Calculations on a Zn-on-Cu substitution in ScTiCu4GaAl in P4/mmm, tetragonal (substituted fraction x = 1/16) with r²SCAN+rVV10 yield a density of states within about 0.4 eV of the Fermi energy of 0.292 states/eV per atom.
With optB88-vdW, we obtain for a neutral Pt-on-Rh antisite in CdPtRh2O6 in Cmmm, orthorhombic (supercell of 30 atoms) a density of states within about 0.4 eV of the Fermi energy of 0.563 states/eV per atom.
With MS1, we obtain for HfZrNbN3 in P-6m2 a density of states within about 0.4 eV of the Fermi energy of 0.233 states/eV per atom.
With HSE12s, we obtain for a neutral Si vacancy in Ge5Si2C in Cmm2, orthorhombic (supercell of 32 atoms) a density of states within about 0.4 eV of the Fermi energy of 0.175 states/eV per atom.